Simulation summary

Compound, Space group, Functional, Remark, Result
Hg3GeS4, P1, LDA, -, harmonic average of the effective mass of holes over crystal directions 1.158 m0
Cs2Rb2TlBr5, C2, HSE12s, doubtful, harmonic average of the effective mass of holes over crystal directions 1.438 m0
Sn2PtSeS5, Cm, OFR2, doubtful, harmonic average of the effective mass of holes over crystal directions 1.227 m0
MgInAlTe4, I-4, HLE17, doubtful, harmonic average of the effective mass of holes over crystal directions 1.670 m0
ScAl2B2N5, Imm2, r2SCAN, -, harmonic average of the effective mass of holes over crystal directions 1.759 m0
Ca2CdZn3Se6, P3m1, PBEsol, -, harmonic average of the effective mass of holes over crystal directions 0.470 m0
MgCdZn3O5, Imm2, HLE17, -, harmonic average of the effective mass of holes over crystal directions 1.004 m0
KLi2Bi, Pmmn, r2SCAN, -, harmonic average of the effective mass of holes over crystal directions 0.267 m0
Sn2PbSiO8, C2/m, PBEsol, -, harmonic average of the effective mass of holes over crystal directions 1.583 m0; G_VRH 91.54 GPa; VRH Young's modulus 235.9 GPa; ν (Hill average) 0.288; longitudinal wave velocity of the polycrystalline aggregate 6.482 km s⁻¹
FrMgI3, P6_3/mmc, PBEsol, -, harmonic average of the effective mass of holes over crystal directions 0.894 m0; G_VRH 4.02 GPa; VRH Young's modulus 10.89 GPa; stiffness matrix element C11 24.31 GPa; stiffness matrix element C12 8.22 GPa; stiffness matrix element C13 4.06 GPa
Cs2NaInI4, P2/m, mBEEF, doubtful, harmonic average of the effective mass of holes over crystal directions 1.202 m0
CsLiCdTe2, I-4m2, PBEsol, -, harmonic average of the effective mass of holes over crystal directions 0.412 m0; G_VRH 12.45 GPa; VRH Young's modulus 31.06 GPa; stiffness matrix element C11 45.13 GPa; stiffness matrix element C12 8.13 GPa